First-principles data

rev-vdW-DF2 predicts that cyclo[CCCCHCHCH]* on Mo(321) has a shortest bond from adsorbate C to surface Mo of 2.12 Å, a longest C-C bond length within the adsorbate of 1.47 Å and a C-H bond length within the adsorbate of 1.09 Å.